According to PET-OMat-S (machine-learned potential), Hg2SeTe in P3m1 has an atomic volume of 33.9 A^3/atom.
At the HSE06@PBE level, an isolated sheet of In2TeSe in R3m, No. 160 (2-layer stack) (remark: doubtful) shows an electron affinity of 4.05 eV.
At the optB86b-vdW level, the (110) LiAsSe2 surface in C2/m, No. 12 (16.3 Å thick layer) shows an electron affinity of 4.87 eV.
At the r2SCAN+rVV10 level, the (110) facet of NbP (niobium phosphide) in I41md, No. 109 (7.0 Å thick layer) shows an electron work function of 3.92 eV.